crystal  space group  system  theory  remark  result
In2Al2GaP3S3  Pmm2  -  DFT-r2SCAN  -  polycrystalline shear wave velocity 2.765 km/s; elastic Debye temperature θD 321.5 K
CoRuNi2Si2  Pmn2_1  -  MACE-MPA-0 (machine-learned potential)  -  bulk elastic modulus 214 GPa
Cu2TlAlSe4  I-42m  Mn_Cu, 1 out of 8  PBEsol+DMFT  -  largest long-lived d-shell local moment in the paramagnetic state 4.784 Bohr magnetons; largest equal-time local magnetic moment of any d shell 4.808 Bohr magnetons
(100) BaCoGe surface  P4/nmm  thickness t = 14.0 Å  DFT-PBEsol  -  mean nearest-neighbour (NN) spacing 2.566 angstrom; slab thickness between the outermost nuclei 12.96 angstrom; shortest interatomic contact 2.268 angstrom
Cd3SSe2  P3m1  -  DFT-r2SCAN  -  calculated widest gap in the density of states around EF 1.032 eV; calculated E_LUMO − E_HOMO 1.032 eV
Pb8Cd2Te3SSe6  Pm  -  DFT-HSE06  doubtful: it includes the strain energy of another functional's geometry  E_mix (ref. Pb4CdS2Se3 and Pb4CdTe2Se3, both R3m) 4.220 meV per atom
Ba2Au  I4/mmm  neutral V_Au, 27-atom host supercell  DFT-HSE06  -  N(E) within ~0.4 eV of EF 0.839 states/eV per atom
GeSi7  Pmma  neutral Ge_Si (site 2 of 5), supercell size: 32 atoms, chemical potential limit: Si-rich  DFT (LDA)  doubtful: it includes the strain energy of another functional's geometry  ΔEf -0.1 eV